| Crystal | Space group | Case | Functional | Remark | Result |
|---|---|---|---|---|---|
| Rh2In3 | P-3m1 | -0.8% uniaxial strain along [0001] | PET-OMat-S (machine-learned potential) | - | strain-induced change in total energy 0.581 meV atom⁻¹; tension-positive uniaxial stress -1.215 GPa |
| silver zinc tin telluride Ag2ZnSnTe4 | #82 | under biaxial strain of +2.25% in the (001) plane, other dimensions fixed | DFT (LDA) | - | strain-induced change in total energy 10.02 meV atom⁻¹; average of the two in-plane principal stresses (tension taken as positive) 2.214 GPa |
| zinc gallium selenide Zn3Ga2Se6 | #146 | +2% [0001] uniaxial strain, lateral dimensions fixed | PET-OMAD-S (machine-learned potential) | - | strain-induced change in total energy 2.890 meV atom⁻¹; tension-positive uniaxial stress 1.929 GPa |
| tetradymite-type Bi2Te2Se | - | shear strain of +1.8% between the [11-20] and [1-100] directions | rVV10 | - | strain-induced change in total energy 0.899 meV atom⁻¹; shear stress 0.470 GPa |
| black orthorhombic caesium lead triiodide | - | -2.4% [100] uniaxial strain | DFT (r2SCAN) | - | strain-induced change in total energy 0.847 meV atom⁻¹; tension-positive uniaxial stress -0.251 GPa |
| tin silicide Sn3Si7 | #119 | -1.5% [110] uniaxial strain | hybrid DFT (HSE06) | - | strain-induced change in total energy 1.643 meV atom⁻¹; tension-positive uniaxial stress -1.433 GPa |
| barium carbonate | #160 | under biaxial strain of -0.5% in the (0001) plane | WC | - | strain-induced change in total energy 0.234 meV atom⁻¹; average of the two in-plane principal stresses (tension taken as positive) -0.517 GPa |
| Ca3Cd2Cu2As4 | P-3m1 | -1.5% biaxial strain in the (11-20) plane | DFT (r2SCAN) | - | strain-induced change in total energy 3.979 meV atom⁻¹; average of the two in-plane principal stresses (tension taken as positive) -2.003 GPa |
| lutetium orthotantalate | #13 | +2.4% [010] uniaxial strain, lateral dimensions fixed | DFT (r2SCAN) | - | strain-induced change in total energy 2.249 meV atom⁻¹; tension-positive uniaxial stress 2.356 GPa |
| GaIn3Te2SeS | #8 | shear strain of +2.25% between the [001] and [010] directions | r²SCAN+D3(BJ) | - | strain-induced change in total energy 1.166 meV atom⁻¹; shear stress 0.528 GPa |
| Li2SrGeS2Se2 | #5 | under biaxial strain of -1% in the (001) plane | rev-vdW-DF2 | - | strain-induced change in total energy 1.217 meV atom⁻¹; average of the two in-plane principal stresses (tension taken as positive) -0.842 GPa |
| alpha-elemental tin | #227 | shear strain of +2.25% between the [110] and [001] directions | PET-OMAD-S (machine-learned potential) | - | strain-induced change in total energy 1.279 meV atom⁻¹; shear stress 0.522 GPa |
| Mo2Ag2Cu intermetallic | #107 | +2.4% [001] uniaxial strain | MACE-MPA-0 (machine-learned potential) | - | strain-induced change in total energy 3.102 meV atom⁻¹; tension-positive uniaxial stress 2.666 GPa |
| gallium monoarsenide | - | +2.4% [111] uniaxial strain | DFT-PBEsol | - | strain-induced change in total energy 4.832 meV atom⁻¹; tension-positive uniaxial stress 3.046 GPa |
| CdZnSSe | #8 | under biaxial strain of +0.5% in the (001) plane | Stillinger-Weber (force field) | - | strain-induced change in total energy 0.459 meV atom⁻¹; average of the two in-plane principal stresses (tension taken as positive) 0.602 GPa |
| scandium yttrium aluminum nitride Sc2YAl2N5 | #160 | under biaxial strain of +3% in the (0001) plane, other dimensions fixed | PET-OMat-S+D3(BJ) (machine-learned potential) | - | strain-induced change in total energy 29.30 meV atom⁻¹; average of the two in-plane principal stresses (tension taken as positive) 13.77 GPa |
| B2AsSb | #160 | +3% [1-100] uniaxial strain | PET-MAD-S 1.6 (machine-learned potential) | - | strain-induced change in total energy 9.299 meV atom⁻¹; tension-positive uniaxial stress 6.402 GPa |
| Si3GeSn2 | #119 | under biaxial strain of +1% in the (001) plane | PBEsol+SOC | - | strain-induced change in total energy 1.716 meV atom⁻¹; average of the two in-plane principal stresses (tension taken as positive) 1.058 GPa |
| Sr4Ti3O10 | I4/mmm | +1% biaxial strain in the (001) plane | r²SCAN+D3(BJ) | - | strain-induced change in total energy 2.597 meV atom⁻¹; average of the two in-plane principal stresses (tension taken as positive) 3.260 GPa |
| argentous fluoride | #194 | under biaxial strain of -1.2% in the (0001) plane | MS-B86bl | - | strain-induced change in total energy 0.748 meV atom⁻¹; average of the two in-plane principal stresses (tension taken as positive) -0.446 GPa |
| SnGe3S2Se2 | #160 | under biaxial strain of -1.5% in the (0001) plane | SG4 | - | strain-induced change in total energy 3.218 meV atom⁻¹; average of the two in-plane principal stresses (tension taken as positive) -1.558 GPa |
| BeAg2TiS4 | I-42m | -3% uniaxial strain along [100], other dimensions held | DFT-PBEsol | - | strain-induced change in total energy 5.245 meV atom⁻¹; tension-positive uniaxial stress -2.896 GPa |
| MgSnN2 | I-42d | -2% uniaxial strain along [100] | DFT (r2SCAN) | - | strain-induced change in total energy 1.608 meV atom⁻¹; tension-positive uniaxial stress -1.694 GPa |
| zinc indium tin oxide ZnIn2SnO6 | #146 | -1.2% [0001] uniaxial strain | PBEsol+D3 | - | strain-induced change in total energy 0.826 meV atom⁻¹; tension-positive uniaxial stress -1.860 GPa |
| AuPS2 | Pm | +1% biaxial strain in the (100) plane | rev-vdW-DF2 | - | strain-induced change in total energy 1.521 meV atom⁻¹; average of the two in-plane principal stresses (tension taken as positive) 1.095 GPa |
| Sn2Ge2S3Se | #8 | under biaxial strain of -2% in the (001) plane | DFT (r2SCAN) | doubtful: it relaxed to a cell whose proportions differ from the given one's by over 8% | strain-induced change in total energy 2.894 meV atom⁻¹; average of the two in-plane principal stresses (tension taken as positive) -0.919 GPa |
| rock-salt CaO | Fm-3m | +1% biaxial strain in the (110) plane | DFT (LDA) | - | strain-induced change in total energy 2.189 meV atom⁻¹; average of the two in-plane principal stresses (tension taken as positive) 2.627 GPa |
| zinc-blende beryllium monosulfide | - | +2% [001] uniaxial strain, lateral dimensions fixed | PET-OMat-S (machine-learned potential) | - | strain-induced change in total energy 2.847 meV atom⁻¹; tension-positive uniaxial stress 3.089 GPa |
| zinc-blende SnGe | - | under biaxial strain of +4.5% in the (001) plane | PET-OMat-S (machine-learned potential) | - | strain-induced change in total energy 22.93 meV atom⁻¹; average of the two in-plane principal stresses (tension taken as positive) 2.752 GPa |
| barium aluminum oxide | #5 | -2.4% [001] uniaxial strain | PET-OMat-S (machine-learned potential) | - | strain-induced change in total energy 4.135 meV atom⁻¹; tension-positive uniaxial stress -2.820 GPa |
| gallium aluminum phosphide GaAlP2 | #115 | under biaxial strain of -2.4% in the (110) plane | DFT (LDA) | - | strain-induced change in total energy 10.35 meV atom⁻¹; average of the two in-plane principal stresses (tension taken as positive) -3.549 GPa |
| MgAs2O6 | P-31m | -2.4% uniaxial strain along [11-20] | DFT-PBEsol | - | strain-induced change in total energy 5.434 meV atom⁻¹; tension-positive uniaxial stress -7.190 GPa |